Crystal & Symmetry & Method & Result \\
\hline
Rb5LiNiSi2O8 & No. 15 & r2SCAN+U & bulk modulus 38 GPa \\
CuAl & No. 8 & r²SCAN & real dielectric function ε1(633 nm) -18; optical dielectric constant (imaginary part, 633 nm) 40 \\
Rb2CoPt2S4 & No. 12 & r2SCAN+rVV10 shifted to the HSE06 gap & long-wavelength index of refraction 2.45; high-frequency relative permittivity 6.01; refractive index at 589 nm 2.73; birefringence in the long-wavelength limit 0.249; refractive-index anisotropy at 589 nm 0.377; direct absorption onset at α = 1 μm⁻¹ 2.28 eV \\
HfCo5 & No. 191 & r²SCAN & magnetic moment on the hafnium atom -0.35 Bohr magnetons \\
SrAuSn & No. 62 & r²SCAN & elastic modulus c11 69.3 GPa; elastic modulus c12 29.4 GPa; elastic modulus c13 33.0 GPa; elastic modulus c22 123 GPa; elastic modulus c23 50.7 GPa; elastic modulus c33 106 GPa \\
Ni12Pt3Al & No. 123 & r²SCAN & Ni 3d partial density of states at the Fermi level per eV per Ni atom 1.25; Pt 5d partial density of states at the Fermi level per eV per Pt atom 0.54; Al 3p partial density of states at the Fermi level per eV per Al atom 0.24 \\
RuCuZn & No. 129 & r²SCAN & interband contribution to ε2 at 0.5 eV 33; interband contribution to ε2 at 0.75 eV 31; interband contribution to ε2 at 1 eV 37; interband contribution to ε2 at 1.25 eV 43; interband contribution to ε2 at 1.5 eV 51; interband contribution to ε2 at 2 eV 35 \\
BiMg2RhO6 & R3 & r2SCAN shifted to the HSE06 gap & refractive index at 589 nm (E ⊥ c) 3.73; nc(589 nm) 6.01 \\